First-principles data

With r2SCAN, we obtain for monoclinic HgBi2F8 (space group C2/m) a ΔE_f of -2.31 eV per atom.
With PBE0, we obtain for CsTaF6 (space group P3m1) a ΔE_f of -3.43 eV per atom.